Compound; Symmetry; Functional; B0 [GPa]
orthorhombic SrInGe; Pnma, No. 62; MACE-MPA-0 (machine-learned potential); 36
trigonal MgHg7S6Se2; P3m1, No. 156; PET-MAD-S 1.6 (machine-learned potential); 52